[RPBE] PdNiSi2 in Pmc2_1: calculated bandgap energy = 0.0 eV
[rSCAN] MnCoB8 in P2/m: density of states within about 0.2 eV of the Fermi energy = 0.204 states/eV per atom, spin polarization near the Fermi level = 23.26 %, highest spin magnetic moment among all atomic sites = 0.776 μ_B